orthorhombic MgCd2ZnTe4 (Pmm2, #25), neutral magnesium vacancy (VMg), 32 atoms/cell
functional: r²SCAN+rVV10
remark: doubtful: the moment doesn't fit the electron count, so bands are partly filled on this k-mesh
calculated widest gap near the Fermi level: 1.575 eV
calculated gap between filled and empty levels: 0.000 eV

YRh2GaSi (P4/nmm)
functional: r2SCAN meta-GGA
density of states within about 0.4 eV of the Fermi level: 0.543 states/eV per atom

tetragonal TaRu3Si2 (P4/mmm, #123), (110)-oriented surface, 8.2 Å slab
functional: optB88-vdW
remark: doubtful: it includes the strain energy of another functional's geometry
surface energy: 2.15 J/m²

tetragonal Ba2TlNbO6 (I4/m, #87), mercury on the thallium site (HgTl), sublattice concentration 1/4
functional: HSE06 hybrid DFT
remark: doubtful: it includes the strain energy of another functional's geometry
substitution energy: 2.73 eV

tetragonal Cs2NiCl5 (I4mm, #107), (100)-oriented surface, 7.2 Å slab
functional: HISS
electron affinity: 5.66 eV

orthorhombic AuSbTe2 (Cmmm, #65), neutral antimony-on-tellurium antisite (SbTe), 32 atoms/cell
functional: AM05
density of states within about 0.4 eV of the Fermi level: 0.485 states/eV per atom

orthorhombic Cu2HgSnSe2Te2 (Fmm2, #42)
functional: HSE06 hybrid DFT
density of states within about 0.4 eV of the Fermi level: 0.046 states/eV per atom

Ti2NbMn3 (P4/mmm)
functional: BEEF-vdW
density of states within about 0.4 eV of the Fermi level: 1.053 states/eV per atom

AlB2-type MgB2 (P6/mmm), Cr substituting for Mg, 1 in 8
functional: HSE06 hybrid DFT
remark: doubtful: it includes the strain energy of another functional's geometry
substitution energy: -0.61 eV

hexagonal Rb2KAs (P63/mmc, #194), phosphorus on the arsenic site (PAs), sublattice concentration 1/8
functional: HSE12
calculated widest gap near the Fermi level: 0.688 eV
calculated gap between filled and empty levels: 0.688 eV

orthorhombic AgTaSe2S (Cmc21, #36)
functional: GGA-PBEsol
energy of mixing from AgTaS3 and AgTaSe3 in the Cmcm structure: 10.19 meV/atom

hexagonal Hf2PdP2 (P63/mmc, #194)
functional: r2SCAN meta-GGA
lattice constant a: 3.908 Å
lattice constant c: 12.80 Å
density: 10.30 g/cm³
mean distance to the nearest neighbour: 2.473 Å
shortest distance between two atoms: 2.257 Å

monoclinic K2TeSe3 (P21/c, #14)
functional: GAM
calculated smallest direct gap: 1.923 eV

monoclinic Ga4P3As (Cc, #9), neutral oxygen interstitial defect (O_i), 32 atoms/cell
functional: GW (G₀W₀@PBE)
calculated widest gap near the Fermi level: 1.707 eV
calculated gap between filled and empty levels: 1.707 eV
experiment: GaP0.75As0.25 (alloy, F-43m): band gap = 2.12 eV (300 K, indirect, single-crystal epitaxial film, optical measurement)

trigonal Li2H6PtO6 (P-3, #147), sheet, 2-layer slab
functional: DFT-LDA
cleavage energy: 1.42 J/m²

rhombohedral InBiSe2 (R-3m, #166), (10-10)-oriented surface, 11.0 Å slab
functional: TASK
electron affinity: 3.50 eV

beta-Lu2Si2O7, selenium on the oxygen site (SeO) (site 3 of 3), sublattice concentration 1/28
functional: r²SCAN+rVV10
substitution energy: 5.24 eV

monoclinic Ga5N2As3 (C2, #5), neutral gallium self-interstitial (Ga_i), relative to the pure elements, supercell of 30 atoms
functional: HSE06 hybrid DFT
remark: doubtful: it includes the strain energy of another functional's geometry
formation energy: 3.58 eV

orthorhombic InS (Pnnm, #58), tellurium on the sulfur site (TeS), sublattice concentration 1/16
functional: r2SCAN meta-GGA
substitution energy: 0.92 eV

CaNiSi3 (I4mm), neutral Ca vacancy, 25-atom cell, from the pure elements
functional: r²SCAN+rVV10
formation energy: 3.33 eV

tetragonal ScRuFe2C (P4/mmm, #123), neutral iron vacancy (VFe), 30 atoms/cell
functional: PBEsol+DMFT
largest lasting moment of a d shell in the paramagnet: 1.124 μB
largest instantaneous moment of a d shell: 2.036 μB

tetragonal MgMnAu2 (P4/mmm, #123), (110)-oriented surface, 4.5 Å slab
functional: HSE06 hybrid DFT
work function: 3.94 eV

monoclinic WMoS3Te (Pm, #6), sheet, 2-layer slab
functional: rev-vdW-DF2
hole mass (harmonic mean over directions): 2.989 m_e

orthorhombic Cd5ZnSTe5 (Pmm2, #25), neutral cadmium vacancy (VCd) (site 3 of 5), relative to the pure elements, supercell of 24 atoms
functional: r2SCAN meta-GGA
formation energy: 2.75 eV